Computed values

AlFeLi2O4 (space group Pmn21), neutral missing O atom (site 1 of 3), 32 atoms per supercell | WC | net spin moment of the cell: 18 μB | largest spin moment on one atom: 3.813 μB
ThPbI6 (space group P-31c), Te substituting for I, 1 in 24 | r2SCAN | net spin moment of the cell: 1 μB | largest spin moment on one atom: 0.579 μB
BaLiO4P (space group Cc), Si incorporated on the P sublattice, substituted fraction x = 1/6 | r2SCAN | net spin moment of the cell: 1 μB | largest spin moment on one atom: 0.381 μB
Rb5CoTeO2 (space group P4/mmm), neutral Rb vacancy (10-fold site), 36-atom cell | PBEsol+SOC | net spin moment of the cell: 8.988 μB | largest spin moment on one atom: 1.884 μB | largest orbital moment on one atom, in size: 0.255 μB
CrCu2GaO4 (space group C2/m), Cd incorporated on the Cu sublattice, substituted fraction x = 1/8 | PBEsol | net spin moment of the cell: 0.906 μB | largest spin moment on one atom: 2.419 μB
hexagonal O3W (space group P6/mmm), Sc incorporated on the W sublattice, substituted fraction x = 1/6 | TASK | net spin moment of the cell: 3 μB | largest spin moment on one atom: 0.291 μB
Cl3INV, S incorporated on the Cl sublattice (site 3 of 3) in a sheet, 5.56% S doping | r2SCAN | net spin moment of the cell: 1 μB | largest spin moment on one atom: 0.426 μB
CuO3Si (space group Pmma), Sn incorporated on the Si sublattice, 12.5% Sn doping | rVV10 (remark: not the ground state) | net spin moment of the cell: 8 μB | largest spin moment on one atom: 0.661 μB